Ca2Pt8Si (space group P-6m2), (0001)-oriented surface; the study of adsorption in HSE06+D4 (starting from r²SCAN's structures); adsorption energy of H by HSE06+D4: -0.732 eV
Sc5Hf3N8 (space group R-3m); r²SCAN, at 300 K with vibrations; volume at 300 K with vibrations by r2SCAN: 11.54 Å³ per atom
NaNdO2 (space group R-3m); r2SCAN meta-GGA; hole self-trapping energy: 0.627 eV; depth of the self-trapped hole's level: 1.66 eV
Hg5Ga2Se8 (space group I-4m2); r²SCAN+rVV10; formation energy: -0.39 eV/atom